Computed values

the aqueous species Fe(C5H7O2)(H2O)4²⁺ (octahedral, sextet, ligand bound by 2 carbonyl O; ligand, in any protonation state: acetylacetonate) was studied in ωB97M-V/SMD//B3LYP-D4 with no outer waters, where its E(HOMO) equals -9.493 eV, its lowest unoccupied MO energy (orbital may be spatially diffuse) equals -1.956 eV, its continuum solvation energy equals -863.3 kJ/mol and its dipole moment relative to the centre of mass equals 13.13 D. Within ωB97M-V/SMD//B3LYP-D4 with no outer waters, [Au(OH)4]- in aqueous media (S = 0 state in square-planar geometry) is found to have an E(HOMO) of -9.711 eV, a lowest unoccupied MO energy (orbital may be spatially diffuse) of 0.301 eV, a continuum solvation energy of -293.2 kJ/mol and a dipole moment relative to the centre of mass of 5.33 D. aqueous [NbOF3(OH)(H2O)]⁻ (distorted octahedral, singlet) was studied in ωB97M-V/SMD//B3LYP-D4 with no outer waters, where its E(HOMO) equals -11.022 eV, its lowest unoccupied MO energy (orbital may be spatially diffuse) equals 0.790 eV, its continuum solvation energy equals -298.1 kJ/mol and its dipole moment relative to the centre of mass equals 9.08 D. Within ωB97M-V/SMD//B3LYP-D4 with no outer waters, the aqueous species Ni(C3H4N2)(H2O)5²⁺ (octahedral, triplet, ligand bound by 1 ring N, protonated at ring N; ligand, in any protonation state: imidazole) is found to have an E(HOMO) of -9.342 eV, a lowest unoccupied MO energy (orbital may be spatially diffuse) of 0.443 eV, a continuum solvation energy of -821.0 kJ/mol and a dipole moment relative to the centre of mass of 2.08 D. aqueous [Zn(C6H5O2)(H2O)4]⁺ (octahedral, singlet, ligand bound by 1 phenolic O and 1 phenolic OH, protonated at coordinated phenolic O; ligand, in any protonation state: catecholate) was studied in ωB97M-V/SMD//B3LYP-D4 with no outer waters, where its E(HOMO) equals -7.800 eV, its lowest unoccupied MO energy (orbital may be spatially diffuse) equals 0.402 eV, its continuum solvation energy equals -342.5 kJ/mol and its dipole moment relative to the centre of mass equals 14.14 D. the aqueous species Ga(C7H5O2)(H2O)5²⁺ (octahedral, singlet, ligand bound by 1 carboxyl O; ligand, in any protonation state: benzoate) was studied in ωB97M-V/SMD//B3LYP-D4 with no outer waters, where its E(HOMO) equals -9.618 eV, its lowest unoccupied MO energy (orbital may be spatially diffuse) equals 0.208 eV, its continuum solvation energy equals -991.6 kJ/mol and its dipole moment relative to the centre of mass equals 27.75 D. Within ωB97M-V/SMD//B3LYP-D4 with no outer waters, the aqueous [Al(C2H4NO2)(OH)(H2O)3]⁺ ion (octahedral, singlet, ligand bound by 1 amine N and 1 carboxyl O; ligand, in any protonation state: glycinate) is found to have an E(HOMO) of -10.389 eV, a lowest unoccupied MO energy (orbital may be spatially diffuse) of 0.434 eV, a continuum solvation energy of -388.7 kJ/mol and a dipole moment relative to the centre of mass of 10.84 D. Within ωB97M-V/SMD//B3LYP-D4 with no outer waters, [MoF(OH)3(H2O)2]- in aqueous media (octahedrally coordinated, quartet spin state) is found to have an E(HOMO) of -6.883 eV, a lowest unoccupied MO energy (orbital may be spatially diffuse) of 0.698 eV, a continuum solvation energy of -432.1 kJ/mol and a dipole moment relative to the centre of mass of 12.94 D. aqueous [Cu(C3H3N2)2]⁻ (linear, singlet, ligand bound by 2 ring N; ligand, in any protonation state: pyrazole) was studied in ωB97M-V/SMD//B3LYP-D4 with no outer waters, where its E(HOMO) equals -8.600 eV, its lowest unoccupied MO energy (orbital may be spatially diffuse) equals 1.124 eV, its continuum solvation energy equals -205.1 kJ/mol and its dipole moment relative to the centre of mass equals 3.97 D. the neutral complex [Ti(H2NSO3)(OH)3(H2O)2] in water (distorted octahedral, singlet, ligand bound by 1 amide N; ligand, in any protonation state: sulfamate) was studied in ωB97M-V/SMD//B3LYP-D4 with no outer waters, where its E(HOMO) equals -10.546 eV, its lowest unoccupied MO energy (orbital may be spatially diffuse) equals 0.367 eV, its continuum solvation energy equals -203.7 kJ/mol and its μ equals 18.12 D. Within ωB97M-V/SMD//B3LYP-D4 with no outer waters, the neutral complex [Y(HO2)2(OH)(H2O)3] in water (distorted dodecahedral, singlet, ligand bound by 2 O and 2 OH, protonated at coordinated O ×2; ligand, in any protonation state: peroxide) is found to have an E(HOMO) of -9.550 eV, a lowest unoccupied MO energy (orbital may be spatially diffuse) of 0.549 eV, a continuum solvation energy of -263.9 kJ/mol and a μ of 17.26 D. the aqueous species Co(C5H7O2)(H2O)4²⁺ (octahedral, quintet, ligand bound by 2 carbonyl O; ligand, in any protonation state: acetylacetonate) was studied in ωB97M-V/SMD//B3LYP-D4 with no outer waters (remark: a ligand is largely a radical, so the oxidation state is only formal), where its E(HOMO) equals -10.400 eV, its lowest unoccupied MO energy (orbital may be spatially diffuse) equals -2.742 eV, its continuum solvation energy equals -807.2 kJ/mol and its dipole moment relative to the centre of mass equals 4.63 D.